Task: estimate the HSE06 ΔSCF on r²SCAN+rVV10 geometries result for an F atom (bonded to Hf of the surface; accepting an H bond from O) of reacted F2 (split into 2 × F (on Hf)) on HfO2(001) (monoclinic, hydroxylated, bridging OH at 7.6 nm⁻²) (surface coverage 0.95 nm⁻²) (remark: its lab check passed, but had no case like this; other products may be lower).
Answer: core-level F 1s binding energy (from the vacuum level of the adsorbate-free surface, calibrated to one measured line) 689.24 eV

Q: What does r²SCAN ΔSCF on r²SCAN+rVV10 geometries give for an F atom (bonded to Al of the surface) of reacted CF2 (split into CF (on Al and O) and F (on Al)) on bare amorphous Al2O3 substrate (surface coverage 0.90 nm⁻²) (remark: its lab check passed, but had no case like this; one small patch, and a learned potential made the glass; other products may be lower)?
A: The core-level F 1s binding energy (from the vacuum level of the adsorbate-free surface, calibrated to one measured line) is 690.25 eV.

Q: What does HSE06 ΔSCF on r²SCAN+rVV10 geometries give for an F atom (bonded to 2 In of the surface) of reacted XeF2 (split into FXe (on O) and F (on In)) on clean bixbyite In2O3(111) surface (surface coverage 0.56 nm⁻²) (remark: its lab check passed, but had no case like this; other products may be lower)?
A: The core-level F 1s binding energy (from the vacuum level of the adsorbate-free surface, calibrated to one measured line) is 688.53 eV.

Q: What does PBEsol ΔSCF on r²SCAN+rVV10 geometries give for an F atom (bonded to Si of the surface) of reacted HF (split into F (on Si) and H (on Si)) on (2×2) adatom and rest-atom reconstruction of bare Si(111) (surface coverage 0.65 nm⁻²) (remark: the real surface's full reconstruction is left out; other products may be lower)?
A: The core-level F 1s binding energy (from the vacuum level of the adsorbate-free surface, calibrated to one measured line) is 690.58 eV.

Task: estimate the PBEsol ΔSCF on r²SCAN+rVV10 geometries result for an F atom (bonded to Si; F-Si 1.63 Å) of intact adsorbed SiF4 on clean monoclinic ZrO2(-111) surface (surface coverage 0.75 nm⁻²) (remark: its lab check passed, but had no case like this; at best metastable, as a reacted form is lower).
Answer: core-level F 1s binding energy (from the vacuum level of the adsorbate-free surface, calibrated to one measured line) 690.47 eV

Task: estimate the r²SCAN ΔSCF on r²SCAN+rVV10 geometries result for an F atom (in F4Mo; bonded to Mo, and to Ti of the surface) of reacted MoF6 (split into F4MoO (with O from the slab, on O and Ti) and 2 × F (on Ti)) on pristine (110) facet of rutile-type TiO2 (surface coverage 0.87 nm⁻²) (remark: its lab check passed, but had no case like this; other products may be lower).
Answer: core-level F 1s binding energy (from the vacuum level of the adsorbate-free surface, calibrated to one measured line) 690.43 eV

Q: What does RPBE ΔSCF on r²SCAN+rVV10 geometries give for an F atom (bonded to Ti) of intact adsorbed TiF4 on clean Mo(110) (surface coverage 0.89 nm⁻²) (remark: its lab check passed, but had no case like this)?
A: The core-level F 1s binding energy (from the Fermi level, calibrated to one measured line) is 684.05 eV.

Q: What does HSE06 ΔSCF give for an added F atom (bonded to 1 Si at 1.67 Å; 0.6 Å into the amorphous SiO2 from the interface) at a regular Si-Si bond with added F (charge -1; 0.3 Å into the amorphous SiO2 from the interface) in a stack of SiO2/Si(001) (remark: atoms' shifts narrowly missed their lab check; one small model of the interface; the passivant doesn't stay bonded at the defect)?
A: The core-level F 1s binding energy (from the valence band maximum of Si, calibrated to one measured line) is 683.35 eV.

Q: What does r²SCAN ΔSCF on r²SCAN+rVV10 geometries give for an F atom (in F5W; bonded to W) of the adsorbed product of the step N-H* + WF6 → N-WF5* + HF on (111)-oriented TiN with one NH on every N site of the next growth layer (surface coverage 1.08 nm⁻²) (remark: its lab check passed, but had no case like this; an idealized termination; the product may have lower forms; a charge-transfer final state, so the main line may lie higher)?
A: The core-level F 1s binding energy (from the Fermi level, calibrated to one measured line) is 683.66 eV.

Task: estimate the r²SCAN ΔSCF on r²SCAN+rVV10 geometries result for a surface F atom (bonded to Si, and to Al of the adsorbate; level with the adsorbate-free surface's top heavy atom) beside intact adsorbed AlEt3 on β-Si3N4(0001):F,NH (6.0 and 6.0 nm⁻²) (surface coverage 0.67 nm⁻²) (remark: its lab check passed, but had no case like this; at best metastable, as a reacted form is lower).
Answer: core-level F 1s binding energy (from the vacuum level of the adsorbate-free surface, calibrated to one measured line) 692.53 eV

Q: What does PBEsol ΔSCF on HSE06 geometries give for an added F atom (bonded to 1 Si at 1.58 Å; 3.9 Å into the amorphous Si4O5N2 from the interface) at an O vacancy with added F (charge -1; 2.1 Å into the amorphous Si4O5N2 from the interface) in a stack of Si4O5N2/Si(001) (remark: atoms' shifts narrowly missed their lab check; one small model of the interface)?
A: The core-level F 1s binding energy (from the valence band maximum of Si, calibrated to one measured line) is 685.88 eV.

Task: estimate the r²SCAN ΔSCF on r²SCAN+rVV10 geometries result for an F atom (in C4F3; bonded to C; F-C 1.30 Å) of reacted hexafluorobutadiene (split into 3 × F (on Al) and C4F3 (on Al and N)) on bare AlN(10-10) (coverage 1.08 per nm²) (remark: its lab check passed, but had no case like this; other products may be lower).
Answer: core-level F 1s binding energy (from the vacuum level of the adsorbate-free surface, calibrated to one measured line) 691.96 eV